Ba-substituted polar orthorhombic Hf$_{0.5}$Zr$_{0.5}$O$_{2}$ with Ba on 3.12% of cation sites and 1.56% of the O sites vacant to compensate it, clamped to the polar phase's (001) plane at +1% biaxial strain, in its own lowest orientation, one quasi-random Zr16Hf15BaO63 cell
functional: r2SCAN+rVV10
remark: not checked against measurements
energy relative to the polar Pca21 film: -5.7 meV per formula unit

SiHOCH(CH$_{3}$)$_{2}$ on the mixed silicon/titanium-terminated Ti$_{5}$Si$_{3}$ (0001) surface
functional: RPBE//rev-vdW-DF2
remark: the same calculation in rev-vdW-DF2 missed its lab check; the program warned about an electronic state
formation energy (against CH4(g), H2O(g), SiH4(g) and H2(g)): 1.10 eV

regular Al–O bond near the Al$_{2}$SiO$_{5}$/GaN(0001) interface, 1.4 Å into the amorphous Al2SiO5 from interface 1, the Ga face, (0001), of GaN against Al2SiO5, total charge 0, reaction: among the atoms of Al-O + HF, a step that breaks O-H, O-Al, O-Al, Al-F, Al-O and Al-F and forms O-H, Al-O, Al-F and Al-O
functional: DFT-HSE06
remark: one path at one site in one model; a more direct path may be much lower; an end point may not be fully relaxed; more than one step, with one saddle converged; not checked against measurements
forward barrier: 1.11 eV

amorphous indium zinc oxide with an atomic In:Zn ratio of 5:1, O atom (of a hydroxyl; neighbours In at 2.13 Å (which has 6 O), In at 2.29 Å (5 O), In at 2.36 Å (6 O); H at 0.968 Å; 0.97 Å from the defect) at interstitial H (charge +1; as a hydroxyl; nearest metals In at 2.5 Å, In at 2.6 Å, In at 2.7 Å, In at 2.8 Å and In at 3.2 Å)
functional: LAK with a full core hole on r2SCAN geometries
remark: such values missed their lab check; a learned potential made the glass
shift of the onset of the O K-edge absorption (relative to the same atom without the defect): 1.74 eV
shift of the centroid of the O K-edge absorption (relative to the same atom without the defect): 0.83 eV